Simulation summary

hexagonal AuLi2P [P63/mmc, #194] was studied in GGA-PBEsol, where its volume equals 15.0 Å³/atom. rhombohedral Sn3MoS8 [R-3m, #166] (under biaxial strain of +1% in the (0001) plane) was studied in GGA-PBE, where its volume equals 24.4 Å³/atom.